Within r²SCAN+rVV10, a surface Al atom (bonded to F and 4 O, and to P of the adsorbate; 1.8 Å below the adsorbate-free surface's top heavy atom) beside intact adsorbed PH3 on F-terminated amorphous Al2O3 (7.2 F nm⁻²) (surface concentration Γ = 0.90 nm⁻²) (remark: one small patch, and a learned potential made the glass; the surface is metastable, as it has a lower form) is found to have a d(Al–F) of 1.83 Å, a smallest bonded Al–O distance of 1.83 Å, an Al-O bond length (max) of 2.05 Å and a surface–adsorbate Al–P bond length of 2.54 Å.